Calculated properties

transition-state theory on r²SCAN+rVV10 run on clean (111) surface of copper, reaction C2H3O2* → C2H3O* + O* at a full inhibitor layer of acetic acid (bound by AcOH → C2H3O2* + ½ H2; 6.7 per nm²), 1.48 nm² of surface per supercell (remark: this method missed its lab check on layers' densities and losses; faster ways of decomposing weren't searched; the product can fall back, so it assumes a further step that takes 1 s; the products may lie far above their lowest places) finished: log10 of the net turnover frequency in s⁻¹ at 150 °C, neglecting competing reactions = -26.5, log10 of the net turnover frequency in s⁻¹ at 250 °C, neglecting competing reactions = -21.5, log10 of the net turnover frequency in s⁻¹ at 350 °C, neglecting competing reactions = -18.0, log10 of the net turnover frequency in s⁻¹ at 450 °C, neglecting competing reactions = -15.5
transition-state theory on r²SCAN+rVV10 run on a-Si3N4 with an areal density of 4.3 per nm² for NH2 and 4.3 per nm² for NH, reaction Ta(NtBu)(NMe2)3 → TaC10H27N4* (in which the surface's N-Si bond parts; Ta(NtBu)(NMe2)3 = (tert-butylimido)tris(dimethylamido)tantalum), at a gas pressure of 10 Pa, in a 1.16 nm² simulation cell (remark: this method missed its lab check on sticking probabilities; crowded by its periodic images; its edge-sharing tetrahedra may be unusually reactive; one patch of a glass that a learned potential made; other bonds change too; the product can fall back, so it assumes a further step that takes 1 s; the slab has a lower form; with estimated vibrations) finished: log10 of the net turnover frequency in s⁻¹ at 150 °C, neglecting competing reactions = -5.8, log10 of the net turnover frequency in s⁻¹ at 250 °C, neglecting competing reactions = -5.5, log10 of the net turnover frequency in s⁻¹ at 350 °C, neglecting competing reactions = -5.4, log10 of the net turnover frequency in s⁻¹ at 450 °C, neglecting competing reactions = -6.2
transition-state theory on HSE06-D3(BJ)//r²SCAN+rVV10 run on Si(110) at 1 ML H coverage (one H on every top-layer Si), reaction Si-H* + SiH3Cl → Si-SiH3* + HCl, at a gas pressure of 10 Pa, in a 1.25 nm² simulation cell (remark: r2SCAN+rVV10 missed its lab check on sticking probabilities; with estimated vibrations) finished: log10 of the net turnover frequency in s⁻¹ at 150 °C, neglecting competing reactions = -22.3, log10 of the net turnover frequency in s⁻¹ at 250 °C, neglecting competing reactions = -17.9, log10 of the net turnover frequency in s⁻¹ at 350 °C, neglecting competing reactions = -14.8, log10 of the net turnover frequency in s⁻¹ at 450 °C, neglecting competing reactions = -12.6
transition-state theory on HSE06-D3(BJ)//r²SCAN+rVV10 run on SiOCH-like methylated a-SiO2 (2.8 Si-CH3/nm², 1.4 OH/nm²) after MoOF4 has reacted with surface O-H to give surface O-MoOF3 and release HF, reaction MoOF3* + H2 → MoHF3(OH)*, at a gas pressure of 10 Pa, in a 1.45 nm² simulation cell (remark: not checked against measurements; one patch of a glass that a learned potential made; the adsorbed and transition states count from slightly different forms of the surface; the product can fall back, so it assumes a further step that takes 1 s; the reference surface relaxed to a lower form; the slab may have a lower form; with estimated vibrations) finished: log10 of the net turnover frequency in s⁻¹ at 150 °C, neglecting competing reactions = -24.2, log10 of the net turnover frequency in s⁻¹ at 250 °C, neglecting competing reactions = -21.7, log10 of the net turnover frequency in s⁻¹ at 350 °C, neglecting competing reactions = -20.1, log10 of the net turnover frequency in s⁻¹ at 450 °C, neglecting competing reactions = -19.0
transition-state theory on r²SCAN+rVV10 run on clean (110) surface of molybdenum, reaction Mo(CO)6 → Mo(CO)6* (between the inhibitors) at a full inhibitor layer of 2,2,6,6-tetramethyl-3,5-heptanedione (enol) (bound by Hthd → C11H19O2* + ½ H2; 1.3 per nm²), at a gas pressure of 10 Pa, in a 1.54 nm² simulation cell (remark: not checked against measurements; from a constrained structure, not a true saddle; the top may be a constrained point on the way into the layer; with estimated vibrations) finished: log10 of the net turnover frequency in s⁻¹ at 150 °C, neglecting competing reactions = 3.3, log10 of the net turnover frequency in s⁻¹ at 250 °C, neglecting competing reactions = 2.3, log10 of the net turnover frequency in s⁻¹ at 350 °C, neglecting competing reactions = 1.7
transition-state theory on r²SCAN+rVV10 run on clean (110) surface of tungsten, reaction Hf(NMe2)4 → C8H23HfN4* + H* (by C-H scission; Hf(NMe2)4 = tetrakis(dimethylamido)hafnium) at a full inhibitor layer of chlorotrimethylsilane (bound by SiMe3Cl → SiC3H9* + Cl*; 2.0 per nm²), at a gas pressure of 10 Pa, in a 1.48 nm² simulation cell (remark: not checked against measurements; a product has no bond to the surface, and might desorb; assumes that the H is carried off; the inhibitors move aside, over an unknown barrier; with estimated vibrations) finished: log10 of the net turnover frequency in s⁻¹ at 150 °C, neglecting competing reactions = -5.2, log10 of the net turnover frequency in s⁻¹ at 250 °C, neglecting competing reactions = -5.5, log10 of the net turnover frequency in s⁻¹ at 350 °C, neglecting competing reactions = -5.7
transition-state theory on rev-vdW-DF2//r²SCAN+rVV10 run on bare TiN(100), reaction AlHMe2 → C2H6Al* + H* (by C-H scission, on the surface's metal atoms; AlHMe2 = hydridodimethylaluminium), 1.16 nm² cell, gas at 10 Pa (remark: this method missed its lab check on sticking probabilities; assumes that the H is carried off) finished: log10 of the net turnover frequency in s⁻¹ at 150 °C, neglecting competing reactions = -7.8, log10 of the net turnover frequency in s⁻¹ at 250 °C, neglecting competing reactions = -3.9, log10 of the net turnover frequency in s⁻¹ at 350 °C, neglecting competing reactions = -1.3, log10 of the net turnover frequency in s⁻¹ at 450 °C, neglecting competing reactions = 0.3
transition-state theory on rev-vdW-DF2//r²SCAN+rVV10 run on OH-terminated amorphous HfO2 (6.7 OH nm⁻²), reaction O-[C3H9Si]* + HfCp(NMe2)3 → O-Hf(C5H5)(NMe2)2* + [C3H9Si]NMe2 (HfCp(NMe2)3 = (cyclopentadienyl)tris(dimethylamido)hafnium) at a full inhibitor layer of (dimethylamino)trimethylsilane (bound by SiMe3(NMe2) + H* → SiC3H9* + C2H7N; 2.5 per nm²), at a gas pressure of 10 Pa, in a 1.19 nm² simulation cell (remark: not checked against measurements; a higher saddle may lie on the way; from a constrained structure, not a true saddle; one patch of a glass that a learned potential made; other bonds change too; the separated products may be too high; the true top may be higher; with estimated vibrations) finished: log10 of the net turnover frequency in s⁻¹ at 150 °C, neglecting competing reactions = -31.5, log10 of the net turnover frequency in s⁻¹ at 250 °C, neglecting competing reactions = -26.9, log10 of the net turnover frequency in s⁻¹ at 350 °C, neglecting competing reactions = -23.7
transition-state theory on r²SCAN+rVV10 run on clean (0001) surface of ruthenium, reaction [C6H5N]H* + Ru(EtCp)(dmpd) → [C6H5N]Ru(EtCp)* + Hdmpd (Ru(EtCp)(dmpd) = (2,4-dimethylpentadienyl)(ethylcyclopentadienyl)ruthenium) at a full inhibitor layer of aniline (bound by aniline → C6H6N* + ½ H2; 1.9 per nm²), at a gas pressure of 10 Pa, in a 1.57 nm² simulation cell (remark: not checked against measurements; with estimated vibrations) finished: log10 of the net turnover frequency in s⁻¹ at 150 °C, neglecting competing reactions = -11.7, log10 of the net turnover frequency in s⁻¹ at 250 °C, neglecting competing reactions = -9.7, log10 of the net turnover frequency in s⁻¹ at 350 °C, neglecting competing reactions = -8.3
transition-state theory on r²SCAN+rVV10 run on OH-terminated amorphous InGaZnO4 (6.9 OH nm⁻²), reaction O-H* + SiMe3(NMe2) → O-SiMe3* + HNMe2 (SiMe3(NMe2) = (dimethylamino)trimethylsilane), at a gas pressure of 10 Pa, in a 1.16 nm² simulation cell (remark: this method missed its lab check on sticking probabilities; one patch of a glass that a learned potential made; the slab has a lower form) finished: log10 of the net turnover frequency in s⁻¹ at 150 °C, neglecting competing reactions = 1.5, log10 of the net turnover frequency in s⁻¹ at 250 °C, neglecting competing reactions = 0.7, log10 of the net turnover frequency in s⁻¹ at 350 °C, neglecting competing reactions = 0.2, log10 of the net turnover frequency in s⁻¹ at 450 °C, neglecting competing reactions = -0.2
transition-state theory on optB88-vdW//r²SCAN+rVV10 run on a-Si2N2O with NH2, OH and NH surface densities of 1.7, 3.4 and 3.4 nm⁻², reaction O-H* + SiCl4 → O-SiCl3* + HCl, at a gas pressure of 10 Pa, in a 1.18 nm² simulation cell (remark: r2SCAN+rVV10 missed its lab check on sticking probabilities; its edge-sharing tetrahedra may be unusually reactive; one patch of a glass that a learned potential made; the slab has a lower form; with estimated vibrations) finished: log10 of the net turnover frequency in s⁻¹ at 150 °C, neglecting competing reactions = -0.6, log10 of the net turnover frequency in s⁻¹ at 250 °C, neglecting competing reactions = -0.6, log10 of the net turnover frequency in s⁻¹ at 350 °C, neglecting competing reactions = -0.6, log10 of the net turnover frequency in s⁻¹ at 450 °C, neglecting competing reactions = -0.5
transition-state theory on optB88-vdW//r²SCAN+rVV10 run on OH-terminated amorphous Al2O3 (7.2 OH nm⁻²), reaction O-H* + HfCl4 → O-HfCl3* + HCl at a full inhibitor layer of ethanol (bound by EtOH + OH* → C2H5O* + H2O; 5.4 per nm²), at a gas pressure of 10 Pa, in a 1.11 nm² simulation cell (remark: not checked against measurements; one patch of a glass that a learned potential made; the slab has a lower form; with estimated vibrations) finished: log10 of the net turnover frequency in s⁻¹ at 150 °C, neglecting competing reactions = -1.0, log10 of the net turnover frequency in s⁻¹ at 250 °C, neglecting competing reactions = -0.8, log10 of the net turnover frequency in s⁻¹ at 350 °C, neglecting competing reactions = -0.7